{"formula": "aluminum nitride (AlN)", "case": "slab model of the (110) surface, ~11 Å thick, outermost Al replaced by In", "xc": "DFT (r2SCAN)", "ionization energy [eV]": 4.62}
{"formula": "Pt3S2Se4", "sg": "No. 12", "case": "atomically thin sheet, 2 layers thick", "xc": "r2SCAN+D3(BJ)-ATM", "ionization energy [eV]": 5.57}
{"formula": "MgPbS2", "sg": "Pmmn", "case": "(010) surface, 11.4 Å film", "xc": "DFT (r2SCAN)", "ionization energy [eV]": 4.74}
{"formula": "Si3Ge2C3", "sg": "No. 42", "case": "(110) facet, 9.5 Å thick", "xc": "HSE06@PBE", "ionization energy [eV]": 4.99}
{"formula": "In2GaAs3", "sg": "Imm2", "case": "(100) surface, 6.3 Å film", "xc": "DFT-PBEsol", "ionization energy [eV]": 4.94}
{"formula": "TiPtSe2Te2", "case": "atomically thin sheet", "xc": "rSCAN", "remark": "doubtful", "ionization energy [eV]": 5.02}
{"formula": "vanadyl arsenate (VAsO5)", "sg": "No. 31", "case": "atomically thin sheet, 2 layers thick", "xc": "PBE+D3(BJ)", "ionization energy [eV]": 8.47}
{"formula": "B3 beryllium telluride", "case": "(110) facet, 17.8 Å thick", "xc": "revPBE", "ionization energy [eV]": 5.20}